Computed values

With HSE, we obtain for neutral H$_{i}$ in In$_{5}$Ga$_{3}$Te$_{8}$ (I4/mmm) (32-atom cell) a density of states N(E) averaged over approximately E$_{F}$ ± 0.4 eV of 0.333 states/eV per atom.

With HISS, we obtain for the (101) face of NbMo$_{4}$ (I4/m) (8.6 Å film) (remark: doubtful: it includes the strain energy of another functional's geometry) a specific surface energy of 3.59 J/m².

With rev-vdW-DF2, we obtain for InAlO$_{3}$ (Cmc2$_{1}$) an effective mass of electrons of 0.30 m_e.

With GGA-PBEsol, we obtain for Pd$_{Ni}$ (next to 10 Ni and 2 Rh) in RhNi$_{7}$ (Fm$\bar{3}$m) (1 in 28) a cell length a of 7.067 angstrom, a ⟨d⟩ from the doped site to its 12 NNs of 2.542 angstrom and a volume change per atom of 1.341 %.

With r2SCAN+D3(BJ), we obtain for neutral V$_{S}$ (site 3 of 7) in NbW$_{3}$S$_{7}$Se (P3m1) (36-atom cell, from the pure elements) a defect formation enthalpy ΔH$_{f}$ of 3.72 eV.

With r²SCAN, we obtain for Mn$_{Al}$ in RuAl$_{2}$ (I4/mmm) (1 in 32) a substitution energy of 1.06 eV.

With GGA-PBEsol, we obtain for NiPtAl2O8 (Pmmm) a density of states N(E) averaged over approximately E$_{F}$ ± 0.4 eV of 0.540 states/eV per atom.

Calculations on a (010)-oriented surface of Nb3MoCN2 (Immm, orthorhombic) (10.9 Å thin film) with GGA-PBEsol yield a density of states N(E) averaged over approximately E$_{F}$ ± 0.2 eV of 0.454 states/eV per atom.

Calculations on neutral Sb$_{In}$ (site 2 of 4) in In$_{8}$P$_{5}$As$_{2}$Sb (Amm2) (32-atom cell, from the pure elements) with LDA (remark: doubtful: it includes the strain energy of another functional's geometry) yield a defect formation enthalpy ΔH$_{f}$ of 1.37 eV.

Calculations on a (110)-oriented slab of Ti$_{2}$CO (about 8 Å thick, with Mn for the outermost Ti) with r²SCAN yield a density of states N(E) averaged over approximately E$_{F}$ ± 0.2 eV of 0.254 states/eV per atom, a near-E$_{F}$ spin polarization of -6.69 % and a largest single-site spin moment (m$_{max}$) of 3.866 μ_B.

Calculations on NbW$_{2}$Ge$_{2}$Si$_{4}$ (I4mm) with MACE-MPA-0 (machine-learned potential) yield a lowest zone-center optical phonon frequency (negative if imaginary) of 91.76 cm^-1.

With HSE, we obtain for neutral As$_{Zr}$ (15-fold site) in HfZr$_{2}$Pd$_{4}$As$_{4}$ (P1) (33-atom cell, from the pure elements) (remark: doubtful: it includes the strain energy of another functional's geometry) a defect formation enthalpy ΔH$_{f}$ of 3.79 eV.

With GGA-PBEsol, we obtain for Pb$_{Zr}$ in Hf$_{2}$ZrTiN$_{4}$ (P4/mmm) (1 in 4) a substitution energy of 8.06 eV.

Calculations on Na$_{Sn}$ in strontium orthostannate (P4$_{2}$/ncm) (1 in 4) with HSE (remark: doubtful: it includes the strain energy of another functional's geometry) yield a substitution energy of 7.48 eV.

Calculations on a sheet of PdSnSe4 (P2/m) (1 layer) with TM yield a calculated band gap of 0.62 eV.

With r²SCAN, we obtain for Pt$_{Co}$ in UCo (I2$_{1}$3) (1 in 16) a cell length a of 6.293 angstrom, a ⟨d⟩ from the doped site to its 11 NNs of 2.828 angstrom and a volume change per atom of 1.546 %.

With rev-vdW-DF2, we obtain for a two-dimensional structure of CoSBr (C2/m) (1 layer) an IP of 5.79 eV.

With r2SCAN+SOC, we obtain for the (11$\bar{2}$0) face of SrCaAu$_{2}$Ga$_{2}$ (P$\bar{3}$m1) (9.1 Å film) an electron work function of 3.31 eV.

With r²SCAN, we obtain for the (100) surface of Pb3S2Se (Immm) (8.4 Å film) an E$_{vac}$ − E$_{CBM}$ of 3.21 eV.

With GGA-PBEsol, we obtain for SrZrSb$_{2}$O$_{8}$ (Cmmm) an effective mass of electrons of 0.33 m_e.

Calculations on plutonium arsenide (Fm$\bar{3}$m) with HSE12s yield a calculated band gap of 0.00 eV.

Calculations on the (311) face of fluorite-type platinum dialuminide (10.7 Å film) with GGA-PBEsol yield a specific surface energy of 1.88 J/m².

Calculations on F$_{O}$ in CoB$_{2}$SnO$_{6}$ (R$\bar{3}$) (1 in 18) with r2SCAN+rVV10 yield a total spin moment m$_{s}$ of the cell of 8 μ_B and a largest single-site spin moment (m$_{max}$) of 2.488 μ_B.

With rVV10, we obtain for Ta$_{2}$WS$_{5}$Se (Cm) a lowest zone-center optical phonon frequency (negative if imaginary) of 103.6 cm^-1.